Simulation summary

Q: What does r2SCAN give for the (11-20) facet of CrNiTe2 in No. 164 (8.0 Å film) (remark: doubtful)?
A: The density of states within about 0.2 eV of the Fermi energy is 0.433 states/eV per atom, the DOS spin polarization near E_F is -2.25 % and the max. atomic spin moment m_s is 3.461 Bohr magnetons.

Task: estimate the r2SCAN+rVV10 result for the (11-20) facet of C3GePb3Sn in No. 156 (7.9 Å film) (remark: doubtful: it includes the strain energy of another functional's geometry).
Answer: surface energy γ 1.00 J m-2

Task: estimate the PBE result for Ru4AlGe3 in Im-3m.
Answer: incompressibility 212 GPa

Q: What does rVV10 give for a two-dimensional structure of ordered Zr0.5Ti0.5PCl in No. 6 (1 layer)?
A: The cleavage energy E_cl is 0.35 J m-2.

Task: estimate the AM05 result for antimony on the silicon site (Sb_Si) in β-N4Si3 in No. 176 (1 in 18) (remark: doubtful: it includes the strain energy of another functional's geometry).
Answer: ΔE_sub 6.79 eV

Q: What does PBE+D3 give for a neutral vacant silicon site (Va_Si) (site 2 of 2) in P2Si in No. 55 (48-atom cell, P-rich) (remark: doubtful: it includes the strain energy of another functional's geometry)?
A: The formation enthalpy is 1.93 eV.

Q: What does PBEsol give for a neutral hydrogen interstitial (H_i) in Ge in No. 164 (36-atom cell)?
A: The theoretical E_gap (HOMO-LUMO) is 0.000 eV.

Q: What does PBE give for the (0001) surface of hcp Ru in P63/mmc (6.4 Å film)?
A: The surface energy γ is 2.56 J m-2.

Task: estimate the SCAN result for a (111) film of Ag2O (about 8 Å thick).
Answer: theoretical VBM–CBM gap 0.81 eV

Q: What does rev-vdW-DF2 give for gallium on the germanium site (Ga_Ge) (site 2 of 2) in Ge2SbScTe5 in No. 156 (1 in 8)?
A: The theoretical largest energy gap near the Fermi level is 0.287 eV and the theoretical E_gap (HOMO-LUMO) is 0.000 eV.

Q: What does PBEsol give for Ag2CoCu2Rh3 in No. 1?
A: The volume per atom is 13.5 Å^3/atom.

Q: What does PET-OMat-S (machine-learned potential) give for the (11-20) facet of ordered GaP0.5As0.25Sb0.25 in No. 160 (4.1 Å film)?
A: The surface energy γ is 0.42 J m-2.